{"compound": "orthorhombic CaAu2P4", "space_group": "#70", "method": "r2SCAN meta-GGA", "electric field gradient V_zz at Au [×10²¹ V/m²]": -76.3, "(V_xx − V_yy)/V_zz at the Au site": 0.20}
{"compound": "IrGe4", "space_group": "P3121", "method": "r2SCAN meta-GGA", "electric field gradient V_zz at Ir [×10²¹ V/m²]": 4.61, "(V_xx − V_yy)/V_zz at the Ir site": 0.34, "Ir NQCC (absolute value) [MHz]": 91.0, "Ir NQR frequency ν_NQR (highest line) [MHz]": 46.4}